First-principles data

| Formula | Space group | System | Functional | Result |
|---|---|---|---|---|
| C₈H₈N₂O₂ | #15 | at a pressure of 3 GPa | evGW0@PBEsol | computed E_gap 4.2 eV |
| Zr₃Ta₄C₇ | #160 | (0001) biaxial strain, ε = -4.5% | MACE-MPA-0 (machine-learned potential) | E_strained − E_unstrained 101.7 meV/atom; average of the two in-plane principal stresses (tension taken as positive) -31.81 GPa |